a monoclinic Y6BS5(1 0 0) slab (space group C2/m, #12) (9.4-Å-thick slab) was studied in PBEsol, where its γ_surf equals 1.45 J/m^2.